* (101) face of alpha-cristobalite SiO2 with 2.4 O-bound trimethylsilyl groups and 2.4 OH groups per square nanometre, C atom (in C5H8O2; bonded to H and 2 C) of reacted acetylacetone (enol) (turned into C6H11O2 (with CH3 from the slab, on Si)), coverage 0.61 per nm²: PBEsol ΔSCF on r2SCAN+rVV10 geometries (remark: its lab check passed, but had no case like this; one of several forms of this termination; other products may be lower) BE(C 1s) relative to E_vac of the surface prior to adsorption (single-line experimental calibration) 288.46 eV
* Ru(0001)-p(2×2)-O (θ = 1/4, hcp sites), C atom (in C7H9; bonded to 3 H and C) of the adsorbed product of the step Ru(EtCp)2 → Ru(EtCp)* + EtCp*, coverage 0.99 per nm²: r2SCAN ΔSCF on r2SCAN+rVV10 geometries (remark: its lab check passed, but had no case like this; the product may have lower forms; the hole is probably overscreened in this small cell) E_B(C 1s) (E_F = 0, calibrated to one experimental line) 285.31 eV